Task: estimate the r²SCAN result for WPt5 (R32).
Answer: min. optical phonon freq. at Γ (imag. as negative) 67.90 cm^-1

Q: What does MACE-MPA-0 (machine-learned potential) give for MgCeSn2 (I-42m)?
A: The min. optical phonon freq. at Γ (imag. as negative) is 45.54 cm^-1.

Q: What does MACE-MPA-0 (machine-learned potential) give for PtNiAl2 (Fm-3m)?
A: The min. optical phonon freq. at Γ (imag. as negative) is 109.8 cm^-1.

Task: estimate the MACE-MPA-0 (machine-learned potential) result for YHfNi (P4/nmm).
Answer: min. optical phonon freq. at Γ (imag. as negative) 76.08 cm^-1

Task: estimate the PET-MAD-S 1.6 (machine-learned potential) result for TiRu3Al2 (Cmmm).
Answer: min. optical phonon freq. at Γ (imag. as negative) 138.2 cm^-1

Task: estimate the PET-OMat-S (machine-learned potential) result for Cu2CdGeSeTe3 (Cm).
Answer: min. optical phonon freq. at Γ (imag. as negative) 39.32 cm^-1

Q: What does MACE-MPA-0 (machine-learned potential) give for Pt3Ni5 (R3m)?
A: The min. optical phonon freq. at Γ (imag. as negative) is 36.33 cm^-1.

Task: estimate the optB88-vdW result for Sn2Se3 (P-3m1).
Answer: min. optical phonon freq. at Γ (imag. as negative) 35.40 cm^-1

Task: estimate the MACE-MPA-0 (machine-learned potential) result for Hf2TiAl3 (P63/mmc).
Answer: min. optical phonon freq. at Γ (imag. as negative) 68.70 cm^-1

Q: What does PET-OMat-S (machine-learned potential) give for Ti4Ru (R-3m)?
A: The min. optical phonon freq. at Γ (imag. as negative) is 158.7 cm^-1.

Task: estimate the MACE-MPA-0 (machine-learned potential) result for AgSnBi (R-3m).
Answer: min. optical phonon freq. at Γ (imag. as negative) 32.05 cm^-1

Task: estimate the SevenNet-0 (machine-learned potential) result for ZrNiAuAl (P-3m1).
Answer: min. optical phonon freq. at Γ (imag. as negative) 65.52 cm^-1